Formula	Symmetry	Case	Method	Remark	Result
AuMgSb	F-43m, cubic	same cell size and shape as MgPtSb	DFT-HSE06	-	D(E) averaged from about 0.2 eV below to about 0.2 eV above E_F 0.090 states/eV per atom
MoNScSn	P-6m2, hexagonal	-	DFT-r2SCAN	-	D(E) averaged from about 0.2 eV below to about 0.2 eV above E_F 0.390 states/eV per atom
Co3Hf2Ir	R-3m, rhombohedral	-	DFT-HSE06	-	D(E) averaged from about 0.2 eV below to about 0.2 eV above E_F 0.364 states/eV per atom; spin polarization near E_F -17.94 %; maximum local spin moment 2.001 μ_B
Mo2N	P-31m	on the lattice of V2N	BLYP	-	D(E) averaged from about 0.2 eV below to about 0.2 eV above E_F 0.584 states/eV per atom
AgPdY2	P4/mmm, tetragonal	-	BLYP+U	-	D(E) averaged from about 0.2 eV below to about 0.2 eV above E_F 0.830 states/eV per atom
FeGa	P6/mmm, hexagonal	-	r2SCAN+rVV10	-	D(E) averaged from about 0.2 eV below to about 0.2 eV above E_F 0.441 states/eV per atom; spin polarization near E_F -36.38 %; maximum local spin moment 2.240 μ_B
NZr6	P-31m, trigonal	-	optB88-vdW	-	D(E) averaged from about 0.2 eV below to about 0.2 eV above E_F 0.912 states/eV per atom
RhRu	Pmmn, orthorhombic	-	DFT-PBEsol	-	D(E) averaged from about 0.2 eV below to about 0.2 eV above E_F 1.023 states/eV per atom; average Fermi velocity 4.959 10⁵ m/s; direction-averaged Drude plasma frequency 8.548 eV; ⟨ρλ⟩ (orientational average) 4.263 10⁻¹⁶ Ω m²
HfMoTaW	F-43m, cubic	same cell size and shape as TaNbWMo	WC	-	D(E) averaged from about 0.2 eV below to about 0.2 eV above E_F 1.090 states/eV per atom; average Fermi velocity 5.773 10⁵ m/s
CGe3Hf2Pb2	Pmm2, orthorhombic	-	DFT-r2SCAN	-	D(E) averaged from about 0.2 eV below to about 0.2 eV above E_F 0.537 states/eV per atom
Cu2Ni	Cmcm, orthorhombic	-	DFT-PBEsol	-	D(E) averaged from about 0.2 eV below to about 0.2 eV above E_F 0.481 states/eV per atom; direction-averaged Drude plasma frequency 5.055 eV; ⟨ρλ⟩ (orientational average) 10.43 10⁻¹⁶ Ω m²
HfTeSe	C2/m	-0.75% biaxial strain in the (100) plane	MS-PBEl	-	D(E) averaged from about 0.2 eV below to about 0.2 eV above E_F 0.110 states/eV per atom
In3La3Rh2	P-62m, hexagonal	-	WC	-	D(E) averaged from about 0.2 eV below to about 0.2 eV above E_F 0.731 states/eV per atom
BaGa2Pt2Sn4Sr	Amm2, orthorhombic	-	rVV10	-	D(E) averaged from about 0.2 eV below to about 0.2 eV above E_F 0.329 states/eV per atom
Mo3RuCN3	Pm	-	optPBE-vdW	-	D(E) averaged from about 0.2 eV below to about 0.2 eV above E_F 0.399 states/eV per atom
CuSi2Ti	P4/nmm, tetragonal	-	BLYP	-	D(E) averaged from about 0.2 eV below to about 0.2 eV above E_F 0.499 states/eV per atom
B2Ir2LaN	I4/mmm, tetragonal	+0.8% strain applied along the [001] axis	DFT-r2SCAN	-	D(E) averaged from about 0.2 eV below to about 0.2 eV above E_F 0.174 states/eV per atom; strain-induced change in total energy 0.524 meV/atom; uniaxial stress (tension positive) 1.926 GPa
MoP2	Cmc21	-1.5% uniaxial strain along [100]	r2SCAN-L	-	D(E) averaged from about 0.2 eV below to about 0.2 eV above E_F 0.168 states/eV per atom; strain-induced change in total energy 2.988 meV/atom; uniaxial stress (tension positive) -4.113 GPa
AlInSc2	Pmmm, orthorhombic	same cell size and shape as MgSc2In	DFT-HSE06	-	D(E) averaged from about 0.2 eV below to about 0.2 eV above E_F 0.589 states/eV per atom; average Fermi velocity 3.973 10⁵ m/s
F2K3N4Na	Cm, monoclinic	-	HSEsol	-	D(E) averaged from about 0.2 eV below to about 0.2 eV above E_F 0.335 states/eV per atom
AgBaCu	P-6m2, hexagonal	-	vdW-DF2	-	D(E) averaged from about 0.2 eV below to about 0.2 eV above E_F 0.389 states/eV per atom; average Fermi velocity 5.859 10⁵ m/s
Sn3S5Se	P3m1	-	DFT-PBEsol	-	D(E) averaged from about 0.2 eV below to about 0.2 eV above E_F 0.077 states/eV per atom
TaZr5	P-62m, hexagonal	-	optB88-vdW	-	D(E) averaged from about 0.2 eV below to about 0.2 eV above E_F 1.348 states/eV per atom
As2HfTi2Zr	I4mm, tetragonal	under an applied pressure of 2.5 GPa	DFT-HSE06	-	D(E) averaged from about 0.2 eV below to about 0.2 eV above E_F 0.354 states/eV per atom
CuMoNbRu	P2/m, monoclinic	-	optB88-vdW	-	D(E) averaged from about 0.2 eV below to about 0.2 eV above E_F 0.732 states/eV per atom; average Fermi velocity 4.514 10⁵ m/s
GaIn4NSb4	R3m, rhombohedral	-	DFT-PBEsol	-	D(E) averaged from about 0.2 eV below to about 0.2 eV above E_F 0.207 states/eV per atom; G_H 14.32 GPa; isotropic Young's modulus in the Voigt–Reuss–Hill (VRH) scheme 39.06 GPa; elastic constant C11 60.90 GPa; elastic constant C12 42.71 GPa; elastic constant C13 32.78 GPa
Ga2MgSi2	I4/mmm, tetragonal	-	mBEEF	-	D(E) averaged from about 0.2 eV below to about 0.2 eV above E_F 0.317 states/eV per atom
L12 Pd3Ti	Pm-3m, cubic	+1.5% biaxial (111) strain at constant perpendicular cell length	r2SCAN+rVV10	doubtful: the average over energy may be far from the value at the Fermi level itself, and can even change the other way	D(E) averaged from about 0.2 eV below to about 0.2 eV above E_F 0.526 states/eV per atom
Ag4AlCa	F-43m, cubic	-	DFT (LDA)	-	D(E) averaged from about 0.2 eV below to about 0.2 eV above E_F 0.475 states/eV per atom
NiPSe	Pmn21, orthorhombic	-	HISS	-	D(E) averaged from about 0.2 eV below to about 0.2 eV above E_F 0.342 states/eV per atom
GaMnV	I4mm, tetragonal	-	LDA (VWN)	-	D(E) averaged from about 0.2 eV below to about 0.2 eV above E_F 1.057 states/eV per atom; average Fermi velocity 2.072 10⁵ m/s
CGe6Si	R3m, rhombohedral	+1% [0001] uniaxial strain, lateral dimensions fixed	DFT-HSE06	-	D(E) averaged from about 0.2 eV below to about 0.2 eV above E_F 0.056 states/eV per atom; strain-induced change in total energy 1.253 meV/atom; uniaxial stress (tension positive) 2.013 GPa